Calculated properties

trigonal RbNaCeF6 [P-31c]
functional: r2SCAN meta-GGA
mean atoms-in-molecules (AIM) charge on Rb: 0.93 e
mean atoms-in-molecules (AIM) charge on Na: 0.91 e
mean atoms-in-molecules (AIM) charge on Ce: 2.62 e
mean atoms-in-molecules (AIM) charge on F: -0.74 e

rhombohedral FrAmTe2 [R-3m]
functional: r²SCAN+rVV10
mean atoms-in-molecules (AIM) charge on Fr: 0.76 e
mean atoms-in-molecules (AIM) charge on Am: 1.51 e
mean atoms-in-molecules (AIM) charge on Te: -1.13 e

orthorhombic Cu14AuZn [Amm2]
functional: r2SCAN meta-GGA
mean atoms-in-molecules (AIM) charge on Cu: 0.02 e
mean atoms-in-molecules (AIM) charge on Au: -0.65 e
mean atoms-in-molecules (AIM) charge on Zn: 0.35 e

PtSiBi [R-3m]
functional: r²SCAN+rVV10
mean atoms-in-molecules (AIM) charge on Pt: -1.72 e
mean atoms-in-molecules (AIM) charge on Si: 1.34 e
mean atoms-in-molecules (AIM) charge on Bi: 0.38 e

monoclinic La7Ir5 [C2/m]
functional: r2SCAN meta-GGA
mean atoms-in-molecules (AIM) charge on La: 1.33 e
mean atoms-in-molecules (AIM) charge on Ir: -1.86 e

monoclinic Zr2IrAs [P21/m]
functional: r2SCAN meta-GGA
mean atoms-in-molecules (AIM) charge on Zr: 1.68 e
mean atoms-in-molecules (AIM) charge on Ir: -2.06 e
mean atoms-in-molecules (AIM) charge on As: -1.30 e

rhombohedral Y4CuZn2Al [R-3m]
functional: r2SCAN meta-GGA
mean atoms-in-molecules (AIM) charge on Y: 1.47 e
mean atoms-in-molecules (AIM) charge on Cu: -1.70 e
mean atoms-in-molecules (AIM) charge on Zn: -1.36 e
mean atoms-in-molecules (AIM) charge on Al: -1.45 e

trigonal Zr3C2 [P-3m1]
functional: r2SCAN meta-GGA
mean atoms-in-molecules (AIM) charge on Zr: 1.45 e
mean atoms-in-molecules (AIM) charge on C: -2.17 e

Ca3Ni6Cu2Al [R-3m]
functional: r2SCAN meta-GGA
mean atoms-in-molecules (AIM) charge on Ca: 1.29 e
mean atoms-in-molecules (AIM) charge on Ni: -0.76 e
mean atoms-in-molecules (AIM) charge on Cu: -0.24 e
mean atoms-in-molecules (AIM) charge on Al: 1.15 e

tetragonal YCoSi3 [I4mm]
functional: r2SCAN meta-GGA
mean atoms-in-molecules (AIM) charge on Y: 1.71 e
mean atoms-in-molecules (AIM) charge on Co: -1.16 e
mean atoms-in-molecules (AIM) charge on Si: -0.19 e

orthorhombic MnRh6Al5 [Cmmm]
functional: r2SCAN meta-GGA
mean atoms-in-molecules (AIM) charge on Mn: 0.85 e
mean atoms-in-molecules (AIM) charge on Rh: -1.85 e
mean atoms-in-molecules (AIM) charge on Al: 2.05 e

orthorhombic Pd2HfGe [Cmcm]
functional: r2SCAN meta-GGA
mean atoms-in-molecules (AIM) charge on Pd: -0.80 e
mean atoms-in-molecules (AIM) charge on Hf: 1.79 e
mean atoms-in-molecules (AIM) charge on Ge: -0.19 e

tetragonal HfTiGe2Sb2 [P4mm]
functional: r2SCAN meta-GGA
mean atoms-in-molecules (AIM) charge on Hf: 1.49 e
mean atoms-in-molecules (AIM) charge on Ti: 1.30 e
mean atoms-in-molecules (AIM) charge on Ge: -0.61 e
mean atoms-in-molecules (AIM) charge on Sb: -0.78 e

Lu5Y11O24 [P1]
functional: r2SCAN meta-GGA
mean atoms-in-molecules (AIM) charge on Lu: 2.18 e
mean atoms-in-molecules (AIM) charge on Y: 2.21 e
mean atoms-in-molecules (AIM) charge on O: -1.47 e

orthorhombic C7H6AgNO2 [Pna21]
functional: r²SCAN+rVV10
mean atoms-in-molecules (AIM) charge on Ag: 0.59 e
mean atoms-in-molecules (AIM) charge on C: 0.27 e
mean atoms-in-molecules (AIM) charge on O: -1.25 e
mean atoms-in-molecules (AIM) charge on N: -1.20 e
mean atoms-in-molecules (AIM) charge on H: 0.20 e

tetragonal ThCd2Sn [P4/mmm]
functional: r2SCAN meta-GGA
mean atoms-in-molecules (AIM) charge on Th: 1.46 e
mean atoms-in-molecules (AIM) charge on Cd: -0.32 e
mean atoms-in-molecules (AIM) charge on Sn: -0.81 e

monoclinic Cs3PrDy2S6 [C2/m]
functional: r²SCAN+rVV10
mean atoms-in-molecules (AIM) charge on Cs: 0.79 e
mean atoms-in-molecules (AIM) charge on Pr: 1.97 e
mean atoms-in-molecules (AIM) charge on Dy: 1.97 e
mean atoms-in-molecules (AIM) charge on S: -1.38 e

orthorhombic LaY5Ag6 [Cmmm]
functional: r2SCAN meta-GGA
mean atoms-in-molecules (AIM) charge on La: 1.30 e
mean atoms-in-molecules (AIM) charge on Y: 1.59 e
mean atoms-in-molecules (AIM) charge on Ag: -1.54 e

monoclinic KPuCl6 [C2/m]
functional: r²SCAN+rVV10
mean atoms-in-molecules (AIM) charge on K: 0.91 e
mean atoms-in-molecules (AIM) charge on Pu: 2.26 e
mean atoms-in-molecules (AIM) charge on Cl: -0.53 e

tetragonal YTi2Nb [P4/mmm]
functional: r2SCAN meta-GGA
mean atoms-in-molecules (AIM) charge on Y: 1.03 e
mean atoms-in-molecules (AIM) charge on Ti: 0.07 e
mean atoms-in-molecules (AIM) charge on Nb: -1.17 e

Nb2MnRu3 [P63/mmc]
functional: r2SCAN meta-GGA
mean atoms-in-molecules (AIM) charge on Nb: 1.09 e
mean atoms-in-molecules (AIM) charge on Mn: 0.38 e
mean atoms-in-molecules (AIM) charge on Ru: -0.85 e

tetragonal YCu9Ga2 [I41/amd]
functional: r2SCAN meta-GGA
mean atoms-in-molecules (AIM) charge on Y: 1.81 e
mean atoms-in-molecules (AIM) charge on Cu: -0.22 e
mean atoms-in-molecules (AIM) charge on Ga: 0.10 e

triclinic CeHf7O16 [P1]
functional: r2SCAN meta-GGA
mean atoms-in-molecules (AIM) charge on Ce: 2.41 e
mean atoms-in-molecules (AIM) charge on Hf: 2.74 e
mean atoms-in-molecules (AIM) charge on O: -1.35 e

Sc2NiRu5B2 [P4/mbm]
functional: r2SCAN meta-GGA
mean atoms-in-molecules (AIM) charge on Sc: 1.58 e
mean atoms-in-molecules (AIM) charge on Ni: -0.14 e
mean atoms-in-molecules (AIM) charge on Ru: -0.46 e
mean atoms-in-molecules (AIM) charge on B: -0.37 e

triclinic C12H14IN6O2S [P-1]
functional: r²SCAN+rVV10
mean atoms-in-molecules (AIM) charge on C: 0.27 e
mean atoms-in-molecules (AIM) charge on H: 0.32 e
mean atoms-in-molecules (AIM) charge on O: -1.39 e
mean atoms-in-molecules (AIM) charge on N: -1.29 e
mean atoms-in-molecules (AIM) charge on S: 3.51 e
mean atoms-in-molecules (AIM) charge on I: -0.71 e

Cs3Pu2Cl9 [R-3c]
functional: r²SCAN+U
mean atoms-in-molecules (AIM) charge on Cs: 0.89 e
mean atoms-in-molecules (AIM) charge on Pu: 2.02 e
mean atoms-in-molecules (AIM) charge on Cl: -0.75 e

C10H9N3O2 [P21]
functional: r²SCAN+rVV10
mean atoms-in-molecules (AIM) charge on C: 0.40 e
mean atoms-in-molecules (AIM) charge on H: 0.16 e
mean atoms-in-molecules (AIM) charge on O: -1.25 e
mean atoms-in-molecules (AIM) charge on N: -0.98 e

monoclinic Ac2MgZrO6 [P21/c]
functional: r2SCAN meta-GGA
mean atoms-in-molecules (AIM) charge on Mg: 1.76 e
mean atoms-in-molecules (AIM) charge on Ac: 2.26 e
mean atoms-in-molecules (AIM) charge on Zr: 2.59 e
mean atoms-in-molecules (AIM) charge on O: -1.48 e

trigonal Rb3NaCo2Cl8 [P-3m1]
functional: r²SCAN+U+rVV10
mean atoms-in-molecules (AIM) charge on Rb: 0.89 e
mean atoms-in-molecules (AIM) charge on Na: 0.88 e
mean atoms-in-molecules (AIM) charge on Co: 1.22 e
mean atoms-in-molecules (AIM) charge on Cl: -0.75 e

rhombohedral PdRhTe6 [R-3]
functional: r²SCAN+rVV10
mean atoms-in-molecules (AIM) charge on Pd: -0.20 e
mean atoms-in-molecules (AIM) charge on Rh: -0.24 e
mean atoms-in-molecules (AIM) charge on Te: 0.07 e

orthorhombic LiAg2F4 [Fddd]
functional: r2SCAN meta-GGA
mean atoms-in-molecules (AIM) charge on Li: 0.91 e
mean atoms-in-molecules (AIM) charge on Ag: 1.02 e
mean atoms-in-molecules (AIM) charge on F: -0.73 e

monoclinic Sr2Au6ZnGe [C2/m]
functional: r2SCAN meta-GGA
mean atoms-in-molecules (AIM) charge on Sr: 1.50 e
mean atoms-in-molecules (AIM) charge on Au: -0.62 e
mean atoms-in-molecules (AIM) charge on Zn: 0.45 e
mean atoms-in-molecules (AIM) charge on Ge: 0.25 e